When Mg/Hf co-substituted AlN in the layered hexagonal phase, kept flat, with cation-site fractions of 8.33% and 8.33%, respectively (-2% biaxial strain relative to the wurtzite phase's (0001) plane, one Al40Mg4Hf4N48 SQS cell) is calculated with r2SCAN meta-GGA (remark: not checked against measurements), the ΔE relative to the wurtzite film is 478.7 meV per formula unit.